First-principles data

formula & space group & theory & result \\
\hline
Pb2CoPuO8 & P2/m, monoclinic & r²SCAN & conduction-band density-of-states effective mass 0.94 m_e; effective density of states in the conduction band at 300 K 2.3e+19 per cm³; spacing of the two lowest conduction bands in the spin channel of the CBM 0.34 eV; valence-band hole effective mass 5.0 m_e; density-of-states mass md* for holes 7.1 m_e; effective density of states for holes at T = 300 K 4.7e+20 per cm³ \\
CuCd2GaS4 & Cm, monoclinic & r²SCAN & conduction-band density-of-states effective mass 0.15 m_e; effective density of states in the conduction band at 300 K 1.4e+18 per cm³; gap to the next-higher conduction band 1.34 eV; valence-band hole effective mass 0.96 m_e; density-of-states mass md* for holes 2.3 m_e; effective density of states for holes at T = 300 K 8.6e+19 per cm³ \\
KNaMnBr4 & P21/m & r2SCAN+U+rVV10 & conduction-band density-of-states effective mass 0.41 m_e; effective density of states in the conduction band at 300 K 6.6e+18 per cm³; spacing of the two lowest conduction bands in the spin channel of the CBM 0.18 eV; valence-band hole effective mass 1.6 m_e; density-of-states mass md* for holes 4.2 m_e; effective density of states for holes at T = 300 K 2.2e+20 per cm³ \\
C10H15ClN4O2S & P-1 & r2SCAN+rVV10 & conduction-band density-of-states effective mass 7.0 m_e; effective density of states in the conduction band at 300 K 4.7e+20 per cm³; gap to the next-higher conduction band 0.15 eV; valence-band hole effective mass 38 m_e; density-of-states mass md* for holes 15 m_e; effective density of states for holes at T = 300 K 1.5e+21 per cm³ \\
Rb3Tl2InCl6 & C2/m, monoclinic & r2SCAN+rVV10 & conduction-band density-of-states effective mass 0.50 m_e; effective density of states in the conduction band at 300 K 8.8e+18 per cm³; gap to the next-higher conduction band 0.54 eV; valence-band hole effective mass 7.6 m_e; density-of-states mass md* for holes 7.2 m_e; effective density of states for holes at T = 300 K 4.8e+20 per cm³ \\
KYP2S6 & P-1, triclinic & r²SCAN & conduction-band density-of-states effective mass 1.5 m_e; effective density of states in the conduction band at 300 K 4.6e+19 per cm³; gap to the next-higher conduction band 0.35 eV; valence-band hole effective mass 1.8 m_e; density-of-states mass md* for holes 2.9 m_e; effective density of states for holes at T = 300 K 1.2e+20 per cm³ \\
Sr2PaO4 & Pbam, orthorhombic & r²SCAN & conduction-band density-of-states effective mass 0.68 m_e; effective density of states in the conduction band at 300 K 1.4e+19 per cm³; spacing of the two lowest conduction bands in the spin channel of the CBM 0.33 eV; valence-band hole effective mass 43 m_e; density-of-states mass md* for holes 33 m_e; effective density of states for holes at T = 300 K 4.7e+21 per cm³ \\
GdOS & Cmce, orthorhombic & r²SCAN & conduction-band density-of-states effective mass 5.3 m_e; effective density of states in the conduction band at 300 K 3e+20 per cm³; spacing of the two lowest conduction bands in the spin channel of the CBM 0.00 eV; valence-band hole effective mass 0.69 m_e; density-of-states mass md* for holes 1.3 m_e; effective density of states for holes at T = 300 K 3.9e+19 per cm³ \\
rubidium dibromoiodate & P63/mmc, hexagonal & r2SCAN+rVV10 & conduction-band density-of-states effective mass 1.1 m_e; effective density of states in the conduction band at 300 K 3e+19 per cm³; gap to the next-higher conduction band 0.38 eV; valence-band hole effective mass 3.0 m_e; density-of-states mass md* for holes 5.4 m_e; effective density of states for holes at T = 300 K 3.1e+20 per cm³ \\
LiSrCuF6 & P312, trigonal & r²SCAN & conduction-band density-of-states effective mass 7.7 m_e; effective density of states in the conduction band at 300 K 5.4e+20 per cm³; spacing of the two lowest conduction bands in the spin channel of the CBM 0.06 eV; valence-band hole effective mass 10 m_e; density-of-states mass md* for holes 10 m_e; effective density of states for holes at T = 300 K 8.2e+20 per cm³ \\
RuTa2O7F & Cmmm, orthorhombic & r²SCAN & conduction-band density-of-states effective mass 9.1 m_e; effective density of states in the conduction band at 300 K 6.9e+20 per cm³; spacing of the two lowest conduction bands in the spin channel of the CBM 0.54 eV; valence-band hole effective mass 1.4 m_e; density-of-states mass md* for holes 4.8 m_e; effective density of states for holes at T = 300 K 2.6e+20 per cm³ \\
Tl4Ce3S8 & R-3m, rhombohedral & r2SCAN+rVV10 & conduction-band density-of-states effective mass 36 m_e; effective density of states in the conduction band at 300 K 5.4e+21 per cm³; gap to the next-higher conduction band 0.00 eV; valence-band hole effective mass 1.4 m_e; density-of-states mass md* for holes 4.3 m_e; effective density of states for holes at T = 300 K 2.2e+20 per cm³ \\